{"compound": "wurtzite aluminium nitride", "space_group": "No. 186", "system": "Be_Al-H_i complex, charge -1, spin 1/2, about Cs symmetry, nucleus: H with 3 Al at 1.94 to 2.05 Å and 3 N at 2.01 to 2.14 Å, part of the defect and with the most spin", "method": "HSE", "remark": "this charge is never the stable one", "¹H principal hyperfine coupling constant (smallest in magnitude) [MHz]": 1102, "middle principal ¹H HFC value by magnitude [MHz]": 1103, "¹H A-tensor principal component of greatest magnitude [MHz]": 1108}